According to r2SCAN, Na2HgSiS3Te (Cm) (remark: without LO-TO splitting) has a highest zone-center phonon frequency of 539 cm-1. At the PET-OMAD-S (machine-learned potential) level, BiTeS (C2/m) (uniaxially strained by +1.2% along [010]) (remark: without LO-TO splitting) shows a highest zone-center phonon frequency of 209 cm-1.